Calculated properties

GFN1-xTB (tight binding) predicts that Ge5C3 (#215) has a bulk modulus B_0 of 121 GPa.

DFT-LDA predicts that TiNbSi2 (Pmmm) has a bulk modulus B_0 of 163 GPa.

PET-OMat-S (machine-learned potential) predicts that CuCo2 (#12) has a bulk modulus B_0 of 177 GPa.

Measurements on InN (P63mc) find a bulk modulus of 125.5 GPa (wurtzite, X-ray diffraction). DFT (PBE) predicts that w-indium(III) nitride has a bulk modulus B_0 of 121 GPa.

EAM (force field) gives B2 TiCu (#221) a bulk modulus B_0 of 115 GPa.

revPBE gives MgHgZnO3 (#156) a bulk modulus B_0 of 115 GPa.

Experiment gives TaC (Fm-3m) a bulk modulus of 330 GPa (298 K, isothermal). DFT (r2SCAN) predicts that rock salt tantalum monocarbide (#225) has a bulk modulus B_0 of 340 GPa.

Experimentally, CdS (P63mc) has a bulk modulus of 59 GPa. DFT (PBE) gives wurtzite CdS (P63mc) a bulk modulus B_0 of 54 GPa.